First-principles data

## zinc indium sulfide (ZnIn2S4) (Fd-3m, cubic), neutral v_{In} defect, 28-atom supercell, elemental reference states
GGA-PBEsol results
remark: doubtful: it includes the strain energy of another functional's geometry
defect formation enthalpy ΔHf: 4.69 eV

## SnGe2N4 (Pm), neutral Ge vacancy (site 4 of 4), 28-atom cell, from the pure elements
WC results
remark: doubtful: it includes the strain energy of another functional's geometry
defect formation enthalpy ΔHf: 7.71 eV